Simulation summary

According to RPA@r2SCAN, AlB2N2P [No. 44] (remark: doubtful: it includes the strain energy of another functional's geometry) has an E_form of -0.60 eV atom⁻¹.

At the r2SCAN+SOC level, AlZnAg2Te4 [No. 39] (remark: doubtful: it includes the strain energy of another functional's geometry) shows an E_form of -0.32 eV atom⁻¹.

Measurements on FeAl (B2, Pm-3m) find a formation enthalpy of -50 kJ/mol, or -0.26 eV/atom. According to WC, FeAl (iron monoaluminide) [No. 166] (remark: not the ground state; doubtful: it includes the strain energy of another functional's geometry) has an E_form of -0.14 eV atom⁻¹.

According to HSE06, Al3Co3MoTa [No. 25] has an E_form of -0.26 eV atom⁻¹.

According to r2SCAN, Cd3Sn2Se3Te2 [No. 166] has an E_form of -0.45 eV atom⁻¹.

At the PBEsol level, PdNiTl2Cs2Se4 [No. 25] shows an E_form of -0.56 eV atom⁻¹.

At the RPA@r2SCAN level, ZrTiNi2Si2 [R3m] shows an E_form of -0.73 eV atom⁻¹.

At the PBEsol level, Ni3Mn [No. 194] shows an E_form of -0.06 eV atom⁻¹.

According to PBEsol, PbSn2Zn2Te5 [I4mm] has an E_form of -0.19 eV atom⁻¹.

At the LDA level, Pt4VSe8Te2 [No. 156] (remark: doubtful: it includes the strain energy of another functional's geometry) shows an E_form of -0.34 eV atom⁻¹.

According to OFR2, MnNiY [No. 51] (remark: doubtful: it includes the strain energy of another functional's geometry) has an E_form of -0.05 eV atom⁻¹.

At the PET-OMat-S (machine-learned potential) level, Sc2TiAs3 [I4/mmm] shows an E_form of -1.17 eV atom⁻¹.

At the r2SCAN+rVV10 level, Sn3Ag2SiAs6 [No. 1] (remark: doubtful: it includes the strain energy of another functional's geometry) shows an E_form of -0.02 eV atom⁻¹.

According to PBEsol, BiSbS3 [C2/m] has an E_form of 0.14 eV atom⁻¹.

According to SG4, InSbSe2 [C2/c] (remark: doubtful: it includes the strain energy of another functional's geometry) has an E_form of -0.21 eV atom⁻¹.

At the mBEEF level, Mg2SrAs2O8 [No. 148] (remark: doubtful: it includes the strain energy of another functional's geometry) shows an E_form of -2.39 eV atom⁻¹.

At the PET-OMat-S (machine-learned potential) level, RuMnSi2 [No. 4] shows an E_form of -0.52 eV atom⁻¹.

At the rev-vdW-DF2 level, WNbTaZrS8 [No. 8] shows an E_form of -1.17 eV atom⁻¹.

According to LDA, Ag4ZrHf [No. 71] (remark: doubtful: it includes the strain energy of another functional's geometry) has an E_form of -0.10 eV atom⁻¹.

At the PBEsol level, PtPdTa2Ge2 [No. 26] shows an E_form of -0.47 eV atom⁻¹.

At the MACE-MPA-0 (machine-learned potential) level, Zn2Mn2N [No. 123] shows an E_form of 0.27 eV atom⁻¹.

At the LDA level, AlRuCo7Ta3 [No. 156] (remark: doubtful: it includes the strain energy of another functional's geometry) shows an E_form of -0.25 eV atom⁻¹.

At the r2SCAN level, UB2C [No. 51] shows an E_form of -0.47 eV atom⁻¹.

At the SCAN level, Ga2Pt2ScAg [No. 164] (remark: doubtful: it includes the strain energy of another functional's geometry) shows an E_form of -0.86 eV atom⁻¹.